| crystal | system | method | remark | result |
|---|---|---|---|---|
| Cl-terminated Si(001)-(2×1) | reaction Si2H6(g) + Cl* → SiH3* + SiH3Cl(g) (exchange with a surface group; the two bonds swap partners) at a surface Si atom, surface cell area 2.36 nm² | transition-state theory on HSE06-D3(BJ)//r2SCAN+rVV10 | not checked against measurements | log10 of the rate of crossing the barrier in s⁻¹ (from the gas at 1 Torr, per free site, 400 °C) -14.3; log10 of the rate of crossing the barrier in s⁻¹ (from the gas at 1 Torr, per free site, 600 °C) -10.6; log10 of the rate of crossing the barrier in s⁻¹ (from the gas at 1 Torr, per free site, 800 °C) -8.3; log10 of the rate of crossing the barrier in s⁻¹ (from the gas at 1 Torr, per free site, 1000 °C) -6.6; log10 of the rate constant of crossing the barrier in s⁻¹ (from the adsorbed state, 400 °C) -6.5; log10 of the rate constant of crossing the barrier in s⁻¹ (from the adsorbed state, 600 °C) -2.5 |
| OH-terminated α-cristobalite SiO<sub>2</sub>(101), 4.9 single SiOH/nm² | reaction O-SiMe2(NMe2)* + H → O-SiMe(NMe2)* + CH4 (ligand's removal by a hydrogen atom; following O-H* + SiMe2(NMe2)2 → O-SiMe2(NMe2)* + HNMe2; the grafted Si is bonded to one O of the surface), surface cell area 1.63 nm² | transition-state theory on r2SCAN+rVV10 | not checked against measurements | log10 of the rate of crossing the barrier in s⁻¹ (from the gas at 1 Torr, per free site, 100 °C) -9.7; log10 of the rate of crossing the barrier in s⁻¹ (from the gas at 1 Torr, per free site, 200 °C) -6.5; log10 of the rate of crossing the barrier in s⁻¹ (from the gas at 1 Torr, per free site, 300 °C) -4.5; log10 of the rate of crossing the barrier in s⁻¹ (from the gas at 1 Torr, per free site, 400 °C) -3.0 |